Al2SeS [P-6m2, hexagonal] was studied in GW (G0W0 from PBE), where its calculated band gap equals 2.21 eV.
Within DFT-HSE06, a freestanding sheet of GeSb2Te4 is found to have a calculated band gap of 1.09 eV.
Ti2ZrHfO8 [P-4m2, tetragonal] was studied in GW (G0W0 from PBEsol), where its calculated band gap equals 4.02 eV.
PbGe9 [Imm2, orthorhombic] was studied in DFT-r2SCAN, where its calculated band gap equals 0.00 eV.